Simulation summary

formula; symmetry; case; functional; remark; result
BaIrNiCu; R3m; (11-20) face, slab thickness = 6.3 Å; DFT (r2SCAN); -; electron work function 3.38 eV
Y2Pt3ZnGa4; P-4m2; -; hybrid DFT (HSE06); -; density of states within about 0.4 eV of the Fermi energy 0.418 states/eV per atom
Ba3In2As4; C2/m; -; DFT (PBEsol); -; formation energy per atom -0.83 eV/atom
ScAgSn; P-6m2; (11-20) face, slab thickness = 9.3 Å; DFT (PBEsol); -; "spectral absorptance of the suspended film at a wavelength of 589 nm 17.21 %; spectral absorptance of the suspended film at a wavelength of 193 nm 10.03 %"
Au2Cu4Sn3Bi3; P3m1; Zn substituting for Au (next to 6 Bi and 2 Cu), 1 in 6; hybrid DFT (HSE06); doubtful: it includes the strain energy of another functional's geometry; substitution energy 0.24 eV
InGa2AlP4; Pmm2; neutral P_In defect, 32-atom host supercell, chemical potentials taken from the elemental phases; DFT-LDA; doubtful: it includes the strain energy of another functional's geometry; energy of formation 2.20 eV
Y4SiPTeSe; P2/m; -; PET-OMat-S (machine-learned potential); -; mean atomic volume 25.4 Å³/atom
SrAl4O7; C2/c; Mo_Sr defect, site fraction 1/4; DFT (PBEsol); -; "total spin magnetic moment of the cell 4 μB; maximum site-projected spin moment 2.474 μB"
CoNi2InSb; P-6m2; neutral In interstitial, 30-atom cell, from the pure elements; AM05; doubtful: it includes the strain energy of another functional's geometry; energy of formation -0.23 eV
RuRhCoAl; P3m1; -; PET-OMat-S (machine-learned potential); -; bulk modulus K 192 GPa
InGa4P4Sb; Imm2; -; r²SCAN+SOC; -; orientationally averaged effective hole mass (harmonic average) 0.206 m0
TiV2C; Cmcm; (010) face, slab thickness = 4.3 Å; DFT (PBEsol); -; electron work function 4.00 eV
Rh2Pt; I4/mmm; (100) surface, 9.5 Å film; r²SCAN+SOC; -; surface energy σ 2.47 J m⁻²
SbN2Te2; P-1; neutral Sb vacancy, 35-atom cell; rVV10; -; density of states within about 0.4 eV of the Fermi energy 0.294 states/eV per atom
InGaCrAlO6; R3; -; SevenNet-l3i5 (machine-learned potential); -; "Voigt–Reuss–Hill shear modulus 89.76 GPa; modulus of elasticity (Hill average) 232.8 GPa; C11 339.9 GPa; C12 157.8 GPa; C13 116.1 GPa; C33 277.5 GPa"
Co2Pt; -; (001) film, about 11 Å thick; DFT (r2SCAN); -; net magnetic moment μ 1.44 Bohr magnetons per atom
Sr3InO; Pm-3m; Sn substituting for In, 1 in 7; DFT (PBEsol); doubtful: the average over energy may be far from the value at the Fermi level itself, and can even change the other way; density of states within about 0.4 eV of the Fermi energy 0.629 states/eV per atom
Al5In2GaSb4As4; P1; -; DFT (PBEsol); -; formation energy per atom -0.05 eV/atom
CdZn5S5Te; P3m1; neutral V_S defect (site 5 of 5), 36-atom host supercell, chemical potentials taken from the elemental phases; PET-OMat-S (machine-learned potential); -; energy of formation 3.55 eV
Ru2Pt2NiAl5; P4/mmm; (110) surface, 6.4 Å film; optPBE-vdW; doubtful: it includes the strain energy of another functional's geometry; surface energy σ 1.64 J m⁻²
Zr3Ta4C7; P1; neutral C interstitial, 42-atom cell; DFT-LDA; -; density of states within about 0.4 eV of the Fermi energy 0.283 states/eV per atom
HfRuCoAl; F-43m; Zn_Al defect, site fraction 1/8; r²SCAN+SOC; -; substitution energy 1.52 eV
Cu9GaAl2; P4/mmm; Cd_Al defect, site fraction 1/8; optPBE-vdW; -; density of states within about 0.4 eV of the Fermi energy 0.283 states/eV per atom
Sr2YS3; P-3m1; (10-10) face, slab thickness = 10.5 Å; DFT (PBEsol); -; electron work function 3.13 eV